Computed values

[RPBE on rescaled r2SCAN geometries] trigonal Al₃Ni₂ (P-3m1), chlorine interstitial (Clᵢ), HCl and H₂ partial pressures of 1 bar each, compound formation neglected (remark: not checked against measurements; the lowest interstitial has a host atom off its site, which may take a high barrier to reach; in the undisturbed crystal it would dissolve less, bind to vacancies much more strongly and perhaps move faster): log10 of the chlorine solubility (atoms per host atom) at 100 °C = -44.3, log10 of the chlorine solubility (atoms per host atom) at 400 °C = -26.5, log10 of the chlorine solubility (atoms per host atom) at 800 °C = -18.1
[RPBE on rescaled r2SCAN geometries] tetragonal CNTi₂ (I4₁/amd), chlorine interstitial (Clᵢ), Cl on the C site with the host atom pushed off it, p(HCl) = p(H₂) = 1 bar, assuming no compound formation (remark: not checked against measurements; the lowest interstitial has a host atom off its site, which may take a high barrier to reach; in the undisturbed crystal it would dissolve less, bind to vacancies much more strongly and perhaps move faster; the small cell strains the interstitial, raising its energy): log10 of the chlorine solubility (atoms per host atom) at 100 °C = -104.3, log10 of the chlorine solubility (atoms per host atom) at 400 °C = -60.0, log10 of the chlorine solubility (atoms per host atom) at 800 °C = -39.4
[r2SCAN+rVV10 on rescaled r2SCAN geometries] cubic V (Im-3m), Cl–vacancy complex, equilibrium vacancies, 1 bar Cl₂, compound formation excluded (remark: not checked against measurements; run without spin, though r2SCAN would give the crystal moments): log10 of the chlorine solubility (atoms per host atom) at 100 °C = -14.2, log10 of the chlorine solubility (atoms per host atom) at 400 °C = -9.3, log10 of the chlorine solubility (atoms per host atom) at 800 °C = -6.9
[r2SCAN] tetragonal AlN₂Ti (I4₁/amd), chlorine interstitial (Clᵢ), Cl on the N site with the host atom pushed off it, p(HCl) = p(H₂) = 1 bar, assuming no compound formation (remark: not checked against measurements; the small cell strains the interstitial, raising its energy): log10 of the chlorine solubility (atoms per host atom) at 100 °C = -120.2, log10 of the chlorine solubility (atoms per host atom) at 400 °C = -68.9, log10 of the chlorine solubility (atoms per host atom) at 800 °C = -45.0
[r2SCAN] cubic Ag (Fm-3m), Cl–vacancy complex, equilibrated vacancies, P_HCl = P_H₂ = 1 bar, provided no compound phase forms (remark: not checked against measurements): log10 of the chlorine solubility (atoms per host atom) at 100 °C = -16.8, log10 of the chlorine solubility (atoms per host atom) at 400 °C = -11.1, log10 of the chlorine solubility (atoms per host atom) at 800 °C = -8.3
[RPBE on rescaled r2SCAN geometries] Ti2AlC (P63/mmc), interstitial Cl, under 1 bar each of HCl and H2, if no compound forms (remark: not checked against measurements): log10 of the chlorine solubility (atoms per host atom) at 100 °C = -34.0, log10 of the chlorine solubility (atoms per host atom) at 400 °C = -21.3, log10 of the chlorine solubility (atoms per host atom) at 800 °C = -15.4
[RPBE on rescaled r2SCAN geometries] hexagonal NV (P-6m2), chlorine interstitial (Clᵢ), Cl_N plus the kicked-out N atom, p_Cl₂ = 1 bar, competing compounds not considered (remark: not checked against measurements; the lowest interstitial has a host atom off its site, which may take a high barrier to reach; in the undisturbed crystal it would dissolve less, bind to vacancies much more strongly and perhaps move faster; the small cell strains the interstitial, raising its energy): log10 of the chlorine solubility (atoms per host atom) at 100 °C = -118.8, log10 of the chlorine solubility (atoms per host atom) at 400 °C = -68.0, log10 of the chlorine solubility (atoms per host atom) at 800 °C = -44.4
[r2SCAN] NbAl3 (I4/mmm), interstitial Cl, under 1 bar each of HCl and H2, if no compound forms (remark: not checked against measurements): log10 of the chlorine solubility (atoms per host atom) at 100 °C = -88.0, log10 of the chlorine solubility (atoms per host atom) at 400 °C = -50.8, log10 of the chlorine solubility (atoms per host atom) at 800 °C = -33.4
[r2SCAN+rVV10 on rescaled r2SCAN geometries] hexagonal Hf (P6₃/mmc), chlorine interstitial (Clᵢ), HCl and H₂ partial pressures of 1 bar each, compound formation neglected (remark: not checked against measurements): log10 of the chlorine solubility (atoms per host atom) at 100 °C = -5.7, log10 of the chlorine solubility (atoms per host atom) at 400 °C = -5.6, log10 of the chlorine solubility (atoms per host atom) at 800 °C = -5.4